Computed values

## a-InGaZnO4 (cooling rate 270 K/ps), Zn atom (bonded to 4 O at 1.86 to 2.34 Å), defect-free, melt-quenched sample 8
r²SCAN results
remark: such values missed their lab check; a learned potential made the glass
electric quadrupole interaction constant C_Q(⁶⁷Zn): 43.1 MHz
asymmetry ηQ of the quadrupole coupling tensor: 0.42